DFT results

2H-molybdenum(IV) sulfide, molybdenum vacancy neighboring the sulfur vacancy / DFT-HSE06 (remark: a lower state of v_Mo–v_S(-1) may be missing) / complex binding energy for Fermi level in the middle of the gap (energy released on pairing): 2.24 eV
β-Ga2O3 (C2/m), C on O's site next to Hf on Ga's site / PBE0 (remark: C_O–Hf_Ga(+5) may not be converged; the host may rearrange around C_O–Hf_Ga(+5)) / complex binding energy for (C_O-Hf_Ga)^+5 from C_O^+4 + Hf_Ga^+1 (energy released on pairing): -2.11 eV
monoclinic hafnium dioxide, substitutional magnesium on the hafnium site neighboring interstitial hydrogen / PBE0 (remark: the host may rearrange around Mg_Hf–H_i(+1)) / complex binding energy for (Mg_Hf-H_i)^+1 from Mg_Hf^0 + H_i^+1 (energy released on pairing): 0.47 eV
aluminum nitride, substitutional hafnium on the aluminum site neighboring substitutional oxygen on the nitrogen site / PBE0 / complex binding energy for (Hf_Al-O_N)^+2 from Hf_Al^+1 + O_N^+1 (energy released on pairing): -0.62 eV / complex binding energy for (Hf_Al-O_N)^+1 from Hf_Al^0 + O_N^+1 (energy released on pairing): 0.32 eV / complex binding energy for (Hf_Al-O_N)^0 from Hf_Al^0 + O_N^0 (energy released on pairing): 1.44 eV / complex binding energy for (Hf_Al-O_N)^-1 from Hf_Al^0 + O_N^-1 (energy released on pairing): 1.54 eV / complex binding energy for (Hf_Al-O_N)^-2 from Hf_Al^-1 + O_N^-1 (energy released on pairing): 1.75 eV
monoclinic zirconium oxide, substitutional silicon on the zirconium site neighboring interstitial fluorine / DFT-r2SCAN (remark: the host may rearrange around Si_Zr–F_i(0); Si_Zr–F_i can rearrange into a lower defect; the host may rearrange around F_i(0); F_i can rearrange into a lower defect) / complex binding energy for (Si_Zr-F_i)^0 from Si_Zr^0 + F_i^0 (energy released on pairing): 0.87 eV
α-quartz silicon dioxide, substitutional aluminum on the silicon site neighboring interstitial lithium / DFT-HSE06 (remark: some electrons of Al_Si–Li_i(-2) may be the host's own; the host may rearrange around Li_i(-1)) / complex binding energy for (Al_Si-Li_i)^-2 from Al_Si^-1 + Li_i^-1 (energy released on pairing): -0.47 eV
ordered Hf0.5Zr0.5O2 (Pc), substitutional aluminum on the zirconium site neighboring substitutional strontium on the hafnium site, an ordered alloy / DFT-HSE06 / complex binding energy for Fermi level in the middle of the gap (energy released on pairing): -0.03 eV / complex binding energy for Fermi level at the conduction band minimum (energy released on pairing): -0.03 eV
cubic diamond (carbon), substitutional oxygen atom neighboring a substitutional tin atom / DFT-HSE06 / complex binding energy for (O_C-Sn_C)^+2 from O_C^+2 + Sn_C^0 (energy released on pairing): 2.78 eV / complex binding energy for (O_C-Sn_C)^+1 from O_C^+1 + Sn_C^0 (energy released on pairing): 3.07 eV / complex binding energy for (O_C-Sn_C)^0 from O_C^0 + Sn_C^0 (energy released on pairing): 3.57 eV / complex binding energy for (O_C-Sn_C)^-1 from O_C^-1 + Sn_C^0 (energy released on pairing): 4.23 eV / complex binding energy for (O_C-Sn_C)^-2 from O_C^-2 + Sn_C^0 (energy released on pairing): 5.06 eV